Within r²SCAN+rVV10, the etch step *RuO3 + *F → RuO3F(g) (the Ru is an adatom, and takes F from the terrace) on Ru(10-10) with its terrace covered by 1.1 F per nm² (0.92 nm² supercell) (remark: r2SCAN+rVV10's magnetism here may be an artefact) is found to have a ruthenium-fluorine distance in the transition-state geometry, for the bond that forms of 2.75 Å, a r‡(Ru-F), shorter of two cleaved bonds of 1.96 Å, a Ru-F distance at the transition state, a bond that the reaction breaks, longer of two of 3.79 Å and a lower bound on the imaginary-mode wavenumber of the transition state of 118 1/cm.